DFT results

Q: What does r2SCAN+rVV10 give for a free-standing (111) film of 5 cation layers cut from cubic P-43m HfO2 (with 2 × (O replaced by NH) on each face per 44 Å² cell) (remark: not checked against measurements; the film left that phase as it relaxed, and what it became depends on the search; the bare film was held to its symmetry)?
A: The E(products) − E(reactants) per O replaced by NH when the bare slab reacts with NH3 and liberates H2O is 0.886 eV.

Q: What does PBEsol on r2SCAN+rVV10 geometries give for an isolated slab with 2 metal-atom layers built from bulk ferroelectric Pca21 Hf0.5Zr0.5O2 in the (010) orientation (polar along c, Hf and Zr ordered in alternate layers, after adsorption of 2 H2O on each face of the 27 Å² cell) (remark: the same calculation in r2SCAN+rVV10 missed its lab check; rough, as the bare film leaves this phase)?
A: The E_ads per H2O on the clean slab (negative if exothermic) is -1.434 eV.

Task: estimate the one-shot HSE06 on r2SCAN+rVV10 orbitals and geometries result for a free-standing (011) film of 8 cation layers cut from polar orthorhombic (Pca21) ZrO2 (polar axis c, with 1 × (O replaced by 2 Cl) on each face per 38 Å² cell, faces named by its polarization as cut) (remark: not checked against measurements; the film left that phase as it relaxed, and what it became depends on the search; rough, as the bare film leaves this phase).
Answer: E(products) − E(reactants) per O replaced by 2 Cl when the clean slab reacts with HCl and liberates H2O -1.486 eV